Calculated properties

Sn3Sr7O2 (Cmmm) by DFT-r2SCAN → energy of formation -1.45 eV per atom
Al2IrCo2FeHf2 (P-4m2) by DFT-r2SCAN → energy of formation -0.61 eV per atom
Y3Rh7Pt2 (R-3m) by DFT-r2SCAN → energy of formation -0.70 eV per atom
Ta4CP2 (P-62m) by DFT-r2SCAN → energy of formation -0.81 eV per atom
BiInBa2Sb (P21/m) by r2SCAN+rVV10 → energy of formation -0.95 eV per atom
BiICl2 (C2/m) by r2SCAN+rVV10 → energy of formation -0.97 eV per atom
NaLiIn2Te4 (I-4) by r2SCAN+rVV10 → energy of formation -0.71 eV per atom
Ti4AuN2S (P-6m2) by DFT-r2SCAN → energy of formation -1.48 eV per atom